First-principles data

r²SCAN (PySCF) run on H3Si-OH bond activation by insertion of GaCl finished: reaction energy = 3.80 kJ/mol
ωB97M-V (PySCF) run on insertion of AlBr into the H3Si–Cl bond finished: reaction energy = -117.86 kJ/mol
CCSD(T) (Psi4, basis: cc-pV(T+d)Z) run on H3Si-SiH3 bond activation by insertion of CHF finished: reaction energy = -330.59 kJ/mol